Calculated properties

Formula; Symmetry; Theory; Lowest plasmon resonance energy (max-conductivity or avg. polarization) [eV]
rhombohedral LiMoO3; #161; r²SCAN, for the best-conducting or the mean polarisation; 2.23
Hg3In2; I-43d; r²SCAN, for the best-conducting or the mean polarisation; 9.35